Simulation summary

When lead incorporated on the aluminum sublattice in cubic Al$_{4}$As$_{3}$P [P$\bar{4}$3m] (1 out of 16) is calculated with LDA, the net spin moment of the cell is 0.919 μB and the largest spin moment on one atom is 0.192 μB.
When a neutral magnesium vacancy in orthorhombic MgTa$_{2}$O$_{6}$ (magnesium tantalate) [Pmn2$_{1}$] (supercell size: 36 atoms) is calculated with PBE, the net spin moment of the cell is 2 μB and the largest spin moment on one atom is 0.251 μB.
When cadmium incorporated on the sodium sublattice in tetragonal NaLaO$_{2}$ (sodium lanthanum oxide) [I4$_{1}$/amd] (1 out of 8) is calculated with PBEsol (remark: doubtful), the net spin moment of the cell is 0.002 μB and the largest spin moment on one atom is 0.000 μB.
We ran RPBE on a neutral As-on-Se antisite (site 1 of 2) in a sheet of As2Se3 (30-atom cell) and found that its net spin moment of the cell is 1 μB and its largest spin moment on one atom is 0.221 μB.